Simulation summary

formula  symmetry  method  result
UPtP2  P4/nmm  PBEsol  wavenumber of the lowest-lying optical phonon at the Brillouin zone centre (negative if imaginary) 49.41 1/cm
C<sub>8</sub>H<sub>4</sub>F<sub>2</sub>O<sub>2</sub>  C2/c, #15  HSE06+D3(BJ)  calculated minimum vertical band gap 5.124 eV